First-principles data

r²SCAN+rVV10 gives CsRbBa$_{3}$IrTa$_{3}$O$_{13}$ (Cmcm) an energy of formation of -2.90 eV per atom.